PBEsol+SOC predicts that monoclinic KFeCl3 (C2/m) has a max. atomic spin moment ms of 3.351 μ_B and a magnitude of the largest atomic orbital magnetic moment of 0.092 μ_B. Experimentally, KFeCl3 (Pnma) has an ordered moment of 4.1 μB (for Fe, 4.2 K, neutron diffraction).